Simulation summary

crystal, symmetry, case, functional, remark, result
trigonal W2CrSe4Te2, #156, "neutral Te-on-W antisite defect (site 2 of 2), 36-atom cell, from the pure elements", optB88-vdW, doubtful: it includes the strain energy of another functional's geometry, formation energy E_f 5.44 eV
tetragonal Cd2SnGeAs4, #121, "neutral Sn monovacancy, 32-atom cell", DFT (r2SCAN), -, average nearest-neighbor outward relaxation at the defect site -0.411 Å; largest atomic shift in the host crystal 0.453 Å
(110) tetragonal ScZr3Cu4 surface, #123, 9.1 Å film, SevenNet-0 (machine-learned potential), -, E_surf 1.31 J m⁻²
monoclinic BaCuBSe3, #12, -, DFT (PBEsol), -, a 11.62 Å; b 6.842 Å; c-axis lattice parameter 7.984 Å; D_calc 5.303 g/cm³; nearest-neighbor distance averaged over all atoms 2.228 Å; β (conventional cell) 117.7 °
(100) tetragonal ZrMnPt2 surface, #139, 12.0 Å film, DFT (PBEsol), -, average DOS within approximately ±0.2 eV of the Fermi level 0.847 states/eV per atom; spin polarisation in the vicinity of the Fermi level -33.04 %; highest spin moment of any atom 4.191 Bohr magnetons
(010) orthorhombic Ti2N2O surface, #36, 9.0 Å film, N12-SX, -, calculated min. direct gap 3.322 eV
rhombohedral SnGe11, #146, "neutral Ge monovacancy (site 4 of 7), 48-atom cell", BEEF-vdW, -, average DOS within approximately ±0.4 eV of the Fermi level 0.170 states/eV per atom
hexagonal Hf3AlN2, #194, "neutral Al-on-Hf antisite defect (6-fold site), 48-atom cell, from the pure elements", PET-OMat-S (machine-learned potential), -, formation energy E_f 2.56 eV
tetragonal HfZrInAl, #99, "neutral interstitial Hf, 32-atom cell, from the pure elements", hybrid DFT (HSE06), doubtful: it includes the strain energy of another functional's geometry, formation energy E_f 4.69 eV
monoclinic PbCd3S4, #6, "neutral O interstitial, 32-atom cell, from the pure elements", hybrid DFT (HSE06), doubtful: it includes the strain energy of another functional's geometry, formation energy E_f 0.79 eV
Ca2Ni3GaSi4, P-4m2, "Hf substituting for Ca, 1 in 8", OFR2, doubtful: it includes the strain energy of another functional's geometry, energy of substitution -0.14 eV
(11-20) rhombohedral RbGdO2 surface, #166, 3.5 Å film, DFT (r2SCAN), -, highest spin moment of any atom 6.859 Bohr magnetons
monoclinic CdAs4, #14, -, HISS, -, average DOS within approximately ±0.4 eV of the Fermi level 0.017 states/eV per atom
tetragonal Sc8AsP3Sb4, #139, -, mBEEF, doubtful: it includes the strain energy of another functional's geometry, formation energy -1.20 eV per atom
(110) tetragonal Hf2FeIn surface, #123, 4.3 Å film, WC, -, average DOS within approximately ±0.2 eV of the Fermi level 0.946 states/eV per atom
tetragonal Hf2ZrNi, #123, "substitutional Co on the Ni site, 1 in 8", DFT (r2SCAN), -, average DOS within approximately ±0.4 eV of the Fermi level 0.925 states/eV per atom
OsGe, P213, -, DFT-LDA, -, hole eff. mass (directional harmonic avg.) 0.921 m₀
Y8Sb3Te4S, R-3m, "Sn substituting for Sb, 1 in 6", DFT (PBEsol), -, energy of substitution 0.75 eV
NiAu2Sb6, P-31m, "neutral Xe interstitial, 27-atom cell, from the pure elements", rev-vdW-DF2, doubtful: it includes the strain energy of another functional's geometry, formation energy E_f 3.06 eV
Ba3SrO4, Amm2, -, MACE-MPA-0 (machine-learned potential), -, formation energy -2.61 eV per atom
orthorhombic Y2ScRh3, #65, -, PET-OMat-S (machine-learned potential), -, K0 114 GPa
Ba3SrIr4, Pm, -, PET-OMat-S (machine-learned potential), -, mean atomic volume 30.7 Å3/atom
As2PS6, P-31m, -, r²SCAN+D3(BJ), -, formation energy -0.09 eV per atom
tetragonal BaFeCoP2, #119, "neutral Ba monovacancy, 25-atom cell", rev-vdW-DF2, -, average DOS within approximately ±0.4 eV of the Fermi level 0.442 states/eV per atom